We ran DFT-r2SCAN on alpha-PbO2-type SnO₂ in Pbcn and found that its formation energy is -1.9 eV per atom. As measured, SnO2 (cassiterite, P42/mnm) has a formation enthalpy of -580.74 kJ/mol (298 K).

When monoclinic TiSnSe₂Te₂ in Pm is calculated with r2SCAN+D3(BJ), the formation energy is -0.6 eV per atom.

We ran optB86b-vdW on AlN (remark: doubtful: it includes the strain energy of another functional's geometry) and found that its formation energy is -1.6 eV per atom. When it is measured, the formation enthalpy is -76.5 kcal/mol (298 K).

When orthorhombic TiCr₂Si₆ in C222 is calculated with DFT (LDA) (remark: doubtful: it includes the strain energy of another functional's geometry), the formation energy is -0.4 eV per atom.

When orthorhombic HfTiN in Pmn2₁ is calculated with BLYP (remark: doubtful: it includes the strain energy of another functional's geometry), the formation energy is -1.3 eV per atom.

When an ultrathin sheet of HfSnSeS₃ is calculated with PET-OMat-S (machine-learned potential), the formation energy is -0.9 eV per atom.

We ran DFT-PBE on hexagonal HfMoN₂ in P6̄m2 (remark: doubtful: it includes the strain energy of another functional's geometry) and found that its formation energy is -0.8 eV per atom.

We ran DFT-r2SCAN on cubic ordered Ba₀.₅Sr₀.₅TiO₃ in Fm3̄m and found that its formation energy is -3.5 eV per atom.

When rhombohedral RuFeBr₆ in R3 is calculated with rev-vdW-DF2 (remark: doubtful), the formation energy is -0.6 eV per atom.

When orthorhombic ordered CuGa₀.₅Al₀.₅O₂ in Pnnm is calculated with PBE+D3(BJ) (remark: doubtful: it includes the strain energy of another functional's geometry), the formation energy is -1.7 eV per atom.

When rhombohedral ordered In₀.₈Al₀.₂As₀.₄Sb₀.₆ in R3m is calculated with DFT-PBE, the formation energy is -0.2 eV per atom.

When SeS in C2 is calculated with PBE+D3(BJ), the formation energy is 0.0 eV per atom.

We ran DFT-PBEsol on CoPtNiAl3 in C2/m (remark: doubtful: it includes the strain energy of another functional's geometry) and found that its formation energy is -0.7 eV per atom.

When monoclinic Mg₂Zn₃CdO₆ in Cm is calculated with MACE-MPA-0 (machine-learned potential), the formation energy is -1.9 eV per atom.

We ran SevenNet-0 (machine-learned potential) on tetragonal Mn₂Al₅ in P4/mbm and found that its formation energy is -0.3 eV per atom.

We ran DFT-PBEsol on monoclinic Sc₂Ti₂O₇ in C2/m and found that its formation energy is -3.4 eV per atom.